reaction Ru(MeCp)2(g) + 12 O2(g) → Ru(s) + 12 CO2(g) + 7 H2(g)
functional: rev-vdW-DF2
remark: this method missed its lab check, putting depositions too far uphill
reaction energy (electronic): -47.28 eV
reaction free energy at 200 °C with each gas at 1 bar: -51.32 eV
reaction free energy at 300 °C with each gas at 1 bar: -51.98 eV
reaction free energy at 400 °C with each gas at 1 bar: -52.66 eV

the reaction 3/4 [AlH(CH3)2]2(g) + 1/2 [RhCl3]2(g) → Rh(s) + 3/2 Al(CH3)Cl2(g) + 3/2 CH4(g)
functional: optB88-vdW//rev-vdW-DF2
remark: this method missed its lab check, putting depositions too far uphill
reaction energy (electronic): -5.41 eV
reaction free energy at 200 °C with each gas at 1 bar: -6.35 eV
reaction free energy at 300 °C with each gas at 1 bar: -6.56 eV
reaction free energy at 400 °C with each gas at 1 bar: -6.76 eV

reaction MoO2(acac)2(g) + 6 SiH(CH3)3(g) → Mo(s) + 6 Si(CH3)3(OH)(g) + 5/2 CHCCCH(g) + 9/2 H2(g), acac: acetylacetonate
functional: rev-vdW-DF2
remark: this method missed its lab check, putting depositions too far uphill
reaction energy (electronic): 6.82 eV
reaction free energy at 200 °C with each gas at 1 bar: 1.51 eV
reaction free energy at 300 °C with each gas at 1 bar: 0.56 eV
reaction free energy at 400 °C with each gas at 1 bar: -0.42 eV

the reaction Ir(CH2CHCH2)3(g) → Ir(s) + 2 CH2CCH2(g) + 3/2 C2H2(g) + 2 H2(g)
functional: r2SCAN+rVV10//rev-vdW-DF2
remark: this method missed its lab check, putting depositions too far uphill
reaction energy (electronic): 5.94 eV
reaction free energy at 200 °C with each gas at 1 bar: 1.93 eV
reaction free energy at 300 °C with each gas at 1 bar: 1.24 eV
reaction free energy at 400 °C with each gas at 1 bar: 0.54 eV